Computed values

SevenNet-0 (machine-learned potential) run on LiF (lithium fluoride) finished: formation enthalpy = -2.91 eV/atom [experiment: formation enthalpy = -616 kJ/mol (298 K)]
DFT (PBE) run on kesterite copper zinc germanium selenide, Mn incorporated on the Cu sublattice (site 1 of 2), Mn doping level: 25% finished: total spin magnetic moment of the cell = 4.094 Bohr magnetons, maximum site-projected spin moment = 4.297 Bohr magnetons
DFT (PBE) run on hexagonal close-packed lithium finished: DOS near E_F (about ±0.4 eV) = 0.454 states/eV per atom
DFT (PBE) run on palladium cobalt nickel oxide (Pd2Co3NiO6) (space group C2/m, no. 12) finished: lattice constant a = 14.77 Å, b lattice parameter = 2.848 Å, lattice parameter c = 6.082 Å, ρ = 7.335 g cm⁻³, mean NN distance = 1.902 Å, β (conventional cell) = 105.6 deg
PET-OMAD-S (machine-learned potential) run on L12 HfAl3 (space group Pm-3m), (111) surface, 11.7 Å film finished: surface energy σ = 1.22 J/m2
rigid-ion Morse (force field) run on SnGeSi4O12 (space group C2, no. 5) finished: polycrystalline shear modulus in the Voigt-Reuss-Hill approximation = 23.35 GPa, VRH Young's modulus = 55.55 GPa, highest zone-center phonon frequency of the computed cell = 1039 cm^-1, energy relative to the composition-weighted average of GeSi2O6 and SnSi2O6 in their C2 forms = 6.655 meV atom⁻¹, Poisson's ratio (Voigt–Reuss–Hill average) = 0.190, speed of sound (longitudinal, polycrystalline) = 4.362 km s⁻¹
DFT (r2SCAN) run on AlN (aluminum nitride), Ge incorporated on the Al sublattice, +2.4% (0001) epitaxial strain, dopant fraction 1/36 finished: energy of substitution = 5.17 eV
revTPSS run on GaAl4Sb5 (space group Imm2), (100) surface, 8.7 Å film finished: computed electronic band gap = 0.77 eV [experiment: Al0.8Ga0.2Sb (alloy, F-43m): band gap = 1.49 eV (300 K, cast ingot, p-type 8.6e17 to 2.8e18 cm-3, optical)]
PBE+D3 run on Na3As-type lithium phosphide(11-20) surface, slab thickness = 4.2 Å (remark: doubtful: it includes the strain energy of another functional's geometry) finished: surface energy σ = 0.83 J/m2
DFT (PBE) run on ordered Ge0.5Si0.5O2(1 1 0) surface (space group C2221, no. 20), slab thickness = 10.1 Å finished: electron affinity = 4.52 eV
B3LYP run on yttrium scandium aluminum nitride (YScAlN3) (space group P3m1, no. 156) finished: computed largest spacing between adjacent energy levels near the Fermi level = 1.904 eV, computed occupied-unoccupied gap = 1.904 eV
DFT (PBEsol) run on CdO (cadmium oxide) (space group Fm-3m, no. 225) finished: Poisson's ratio (Voigt–Reuss–Hill average) = 0.350, speed of sound (longitudinal, polycrystalline) = 5.051 km s⁻¹, transverse acoustic velocity v_T in polycrystalline form = 2.427 km s⁻¹, Θ_D (elastic) = 346.4 K [experiment: Debye temperature = 450 K]